## SnAu2F8 in P-1
r²SCAN+D3(BJ) results
formation energy: -1.7 eV/atom

## Hf3TiAs4 in P3m1, (11-20) surface, 5.6 Å film
DFT-PBEsol results
density of states within about 0.2 eV of the Fermi level: 0.498 states/eV per atom